DFT results

formula  symmetry  theory  result
C₂₄H₂₆CuO₄  P1̄  r2SCAN+rVV10 shifted to the HSE06 gap  refractive index at 589 nm in a direction 28° from the a axis 1.69; refractive index at 589 nm at 43° to the c axis 1.73; n (λ = 589 nm, E at 39° to b) 1.87
Cr₂VI₆  C2/m  r2SCAN+U+rVV10 shifted to the HSE06 gap  refractive index at 589 nm in a direction 4° from the a axis 1.94; refractive index (589 nm, nearly ⊥ ab plane) 2.26; refractive index nb at 589 nm 2.47
ThSnTe₃  P2₁/m  r2SCAN+rVV10 shifted to the HSE06 gap  refractive index at 589 nm at 10° to the c axis 4.77; refractive index nb at 589 nm 4.88; refractive index at 589 nm in a direction 10° from the a axis 5.10
C₈H₈N₂Br₂  C2/m  r2SCAN+rVV10 shifted to the HSE06 gap  refractive index nb at 589 nm 1.60; refractive index at 589 nm nearly normal to the bc plane 1.74; refractive index at 589 nm at 9° to the c axis 1.89
FrRuS2  Immm  r2SCAN+rVV10 shifted to the HSE06 gap  refractive index along the a axis at 589 nm 3.91; refractive index nb at 589 nm 2.22; refractive index for 589 nm light polarised parallel to the c-axis 2.29
CdZnS2  Pmn21  r2SCAN shifted to the HSE06 gap  refractive index along the a axis at 589 nm 2.40; refractive index nb at 589 nm 2.43; refractive index for 589 nm light polarised parallel to the c-axis 2.41
C₂₆H₂₄Cl₆N₂O₂Pt  P1̄  r2SCAN+rVV10 shifted to the HSE06 gap  refractive index at 589 nm in a direction 22° from the a axis 1.77; refractive index at 589 nm at 43° to the c axis 2.10; n (λ = 589 nm, E at 28° to b) 2.33
BaPuBr₆  R3̄  r2SCAN+rVV10 shifted to the HSE06 gap  ordinary index no at 589 nm (E ⊥ c) 2.09; refractive index for 589 nm light polarised parallel to the c-axis 2.27